DFT results

Si: silicon with 3 B and 1 Ga added, and 3 Si removed, in charge state −1, structure 81f421 was studied in r2SCAN, where its E − E_initial equals 0.06 eV.